Simulation summary

Q: What does r²SCAN give for GaSb, doped with 10^18.1 cm⁻³ Si, grown at 520 °C with anion share 0?
A: The log10 of the hole concentration in cm⁻³ is 19.59, the EA − EV is 0.0101 eV and the dopant supersaturation is -0.574 eV.